With HSE03, we obtain for TaB [Cmcm] (+3% shear strain between [100] and [010]) a density of states within about 0.2 eV of the Fermi level of 0.193 states/eV per atom, a mean Fermi velocity of 7.075 10⁵ m/s, an energy relative to the unstrained cell of 7.992 meV/atom and a shear stress of 7.644 GPa.

With HSE, we obtain for RuLaBaO4 [I4mm] (remark: doubtful: the run may have ended in a false, metastable or unconverged electronic or spin state) a density of states within about 0.2 eV of the Fermi level of 0.161 states/eV per atom and a spin polarisation near the Fermi level of -99.95 %.

With optB86b-vdW+U, we obtain for DyZr2N3 [P-3m1] (remark: doubtful: the cell isn't fully relaxed) a density of states within about 0.2 eV of the Fermi level of 0.281 states/eV per atom, a spin polarisation near the Fermi level of -1.43 % and a largest spin moment on one atom of 4.970 μB.

Calculations on NbTaHfC3 [Imm2] (uniaxially strained by -1.5% along [100]) with r²SCAN+D3(BJ) yield a density of states within about 0.2 eV of the Fermi level of 0.285 states/eV per atom.

With HSE, we obtain for WGe [P213] a density of states within about 0.2 eV of the Fermi level of 0.461 states/eV per atom.

With r²SCAN-L, we obtain for PdSrSb [P-6m2] (uniaxially strained by +2% along [1-100]) a density of states within about 0.2 eV of the Fermi level of 0.540 states/eV per atom, a mean Fermi velocity of 5.644 10⁵ m/s, an energy relative to the unstrained cell of 3.043 meV/atom and a uniaxial stress, positive in tension of 1.651 GPa.

Calculations on Ti2MgC [R-3m] with MS0 yield a density of states within about 0.2 eV of the Fermi level of 0.526 states/eV per atom and a mean Fermi velocity of 3.034 10⁵ m/s.

With r²SCAN, we obtain for CaInF6 [Fm-3m] a density of states within about 0.2 eV of the Fermi level of 1.757 states/eV per atom.

With r²SCAN+SOC, we obtain for ZnAu2Sc2In3 [P-4m2] a density of states within about 0.2 eV of the Fermi level of 0.395 states/eV per atom.

With HISS, we obtain for In2GaBBi2Sb2 [Pmm2] a density of states within about 0.2 eV of the Fermi level of 0.028 states/eV per atom.

With r²SCAN, we obtain for CuAg4 [Immm] a density of states within about 0.2 eV of the Fermi level of 0.247 states/eV per atom.

Calculations on FeBaO3 [Pm-3m] (-1.5% isotropic strain within the (001) plane) with HSE yield a density of states within about 0.2 eV of the Fermi level of 0.088 states/eV per atom, a spin polarisation near the Fermi level of 100 %, a largest spin moment on one atom of 3.686 μB, an energy relative to the unstrained cell of 4.835 meV/atom and a mean in-plane stress, positive in tension of -4.268 GPa.